Calculated properties

| Compound | Symmetry | System | Theory | Result |
|---|---|---|---|---|
| MgCd3SeTe3 | P3m1 | -2.4% biaxial strain in the (0001) plane | HSE06 | mean atomic volume 32.3 Å3/atom |
| LiAgSr2Te2F2 | P-4m2, #115 | - | PET-MAD-S 1.6 (machine-learned potential) | wavenumber of the lowest-lying optical phonon at the Brillouin zone centre (negative if imaginary) 54.89 cm⁻¹ |